Calculated properties

According to a mean-field microkinetic model on rev-vdW-DF2 (worse than guessing on published processes), the Ir(C2H4)2Cp/O₂ thermal ALD process for Ir on Ir(111) (doses: 10 Pa for 2 s then 100 Pa for 10 s, with 5 s purges) (remark: this model missed its lab check; the model has no sink for the precursor's carbon, so any that stays limits growth; no growth of Ir, with solid C favoured; that may be false, as this functional puts deposition too far uphill; not yet steady) has a net Ir growth per cycle (100 °C) of 0.00 atoms/nm².

According to a mean-field microkinetic model on RPBE//rev-vdW-DF2 (worse than guessing on published processes), the Ir(CH₂CHCH₂)₃–purge–Si₂Cl₆–purge–H₂–purge sequence for thermal ALD of IrSi on the Si-terminated IrSi(011) substrate (lattice constants b < a < c) (doses: 10 Pa for 2 s then 100 Pa for 10 s then 100 Pa for 10 s, with 5 s purges) (remark: this model missed its lab check; growth from the precursor alone may be false; the model has no sink for the precursor's carbon, so any that stays limits growth; no growth of IrSi; that may be false, as this functional puts deposition too far uphill) has a net Ir growth per cycle (400 °C) of 0.00 atoms/nm² and a net Si growth per cycle (400 °C) of 0.00 atoms/nm².